At the DFT-r2SCAN level, BaHgSn (P63/mmc, #194) shows a real dielectric function ε1(633 nm) of -6.9 and an optical dielectric constant (imaginary part, 633 nm) of 16.

At the DFT-r2SCAN level, Pd2Au3Sn2 (C2/m, #12) shows a real dielectric function ε1(633 nm) of -10 and an optical dielectric constant (imaginary part, 633 nm) of 18.